formula  space group  theory  result
Br₂IORb₅  Immm, no. 71  r2SCAN+rVV10  electrons per atom (filled shells, Br 4p) 5.7; band centre from the valence band top (filled shells, Br 4p) -3.89 eV
Br₆KNa₂Y  R3, no. 146  r2SCAN+rVV10  electrons per atom (filled shells, K 3p) 6.0; band centre from the valence band top (filled shells, K 3p) -11.52 eV; electrons per atom (filled shells, Y 4d) 1.6; electrons per atom (filled shells, Br 4p) 5.6; band centre from the valence band top (filled shells, Br 4p) -0.92 eV
SrTaO3  Pnma  r2SCAN  electrons per atom (filled shells, Ta 5d) 2.9; band centre from the Fermi level (filled shells, Ta 5d) -5.99 eV; electrons per atom (filled shells, O 2p) 5.1; band centre from the Fermi level (filled shells, O 2p) -6.87 eV
La₄P₃Te  P6₃/mmc, no. 194  r2SCAN+rVV10  electrons per atom (filled shells, La 5d) 2.0; electrons per atom (filled shells, La 4f) 0.2; band centre from the Fermi level (filled shells, La 4f) -2.26 eV; electrons per atom (filled shells, P 3p) 3.8; band centre from the Fermi level (filled shells, P 3p) -2.42 eV; electrons per atom (filled shells, Te 5s) 1.6
BiMnO₆Pt  P4₂nm, no. 102  r2SCAN  electrons per atom (filled shells, Bi 6s) 1.2; band centre from the Fermi level (filled shells, Bi 6s) -9.71 eV; electrons per atom (filled shells, Bi 6p) 1.1; band centre from the Fermi level (filled shells, Bi 6p) -5.73 eV; electrons per atom (filled shells, Mn 3d) 4.9; band centre from the Fermi level (filled shells, Mn 3d) -3.91 eV
ZnSn2Bi  R3m  r2SCAN+rVV10  electrons per atom (filled shells, Zn 3d) 9.9; band centre from the Fermi level (filled shells, Zn 3d) -7.71 eV; electrons per atom (filled shells, Sn 5s) 1.7; band centre from the Fermi level (filled shells, Sn 5s) -6.88 eV; electrons per atom (filled shells, Sn 5p) 2.7; band centre from the Fermi level (filled shells, Sn 5p) -3.05 eV
Br₆Cs₂Si  Fm-3m, no. 225  r2SCAN+rVV10  electrons per atom (filled shells, Cs 5p) 6.0; band centre from the valence band top (filled shells, Cs 5p) -6.52 eV; electrons per atom (filled shells, Si 3p) 2.1; electrons per atom (filled shells, Br 4p) 5.4; band centre from the valence band top (filled shells, Br 4p) -1.52 eV
GaInN₂Zr₄  P-6m2, no. 187  r2SCAN  electrons per atom (filled shells, Ga 4s) 1.2; band centre from the Fermi level (filled shells, Ga 4s) -6.22 eV; electrons per atom (filled shells, Ga 4p) 2.2; band centre from the Fermi level (filled shells, Ga 4p) -2.39 eV; electrons per atom (filled shells, N 2p) 4.0; band centre from the Fermi level (filled shells, N 2p) -5.37 eV
natrochalcite-type H₃NaNi₂O₁₀S₂  -  r2SCAN+U  electrons per atom (filled shells, Ni 3d) 8.2; band centre from the valence band top (filled shells, Ni 3d) -2.64 eV; electrons per atom (filled shells, H 1s) 0.3; band centre from the valence band top (filled shells, H 1s) -7.58 eV; electrons per atom (filled shells, S 3p) 1.2; band centre from the valence band top (filled shells, S 3p) -6.79 eV
Rb2Au3  Immm  r2SCAN  electrons per atom (filled shells, Rb 4p) 6.0; band centre from the Fermi level (filled shells, Rb 4p) -12.52 eV; electrons per atom (filled shells, Au 5d) 9.8; band centre from the Fermi level (filled shells, Au 5d) -4.03 eV
Ag₄LaMg₂Sc  R-3m, no. 166  r2SCAN  electrons per atom (filled shells, Ag 4d) 9.8; band centre from the Fermi level (filled shells, Ag 4d) -5.21 eV
Gd₄O₄Se₄Zr  C2/m, no. 12  r2SCAN  electrons per atom (filled shells, Gd 5d) 1.4; band centre from the valence band top (filled shells, Gd 5d) -3.30 eV; electrons per atom (filled shells, Gd 4f) 7.1; band centre from the valence band top (filled shells, Gd 4f) -4.03 eV; electrons per atom (filled shells, Zr 4d) 2.3; band centre from the valence band top (filled shells, Zr 4d) -3.29 eV
C₁₉H₁₆N₂O₂  P-1, no. 2  r2SCAN+rVV10  electrons per atom (filled shells, N 2p) 3.3; band centre from the valence band top (filled shells, N 2p) -3.64 eV
CoLa₂MgSr  P4/mmm, no. 123  r2SCAN  electrons per atom (filled shells, La 5d) 2.6; band centre from the Fermi level (filled shells, La 5d) -1.51 eV; electrons per atom (filled shells, La 4f) 0.2; band centre from the Fermi level (filled shells, La 4f) -1.23 eV; electrons per atom (filled shells, Co 3d) 8.0; band centre from the Fermi level (filled shells, Co 3d) -1.73 eV
BaPd6As2  P4/mmm  r2SCAN  electrons per atom (filled shells, As 4p) 3.8; band centre from the Fermi level (filled shells, As 4p) -3.76 eV
La5In2Se2  Cmce  r2SCAN+rVV10  electrons per atom (filled shells, La 5d) 2.2; band centre from the Fermi level (filled shells, La 5d) -1.91 eV; electrons per atom (filled shells, La 4f) 0.1; band centre from the Fermi level (filled shells, La 4f) -1.63 eV; electrons per atom (filled shells, In 5s) 1.1; band centre from the Fermi level (filled shells, In 5s) -5.38 eV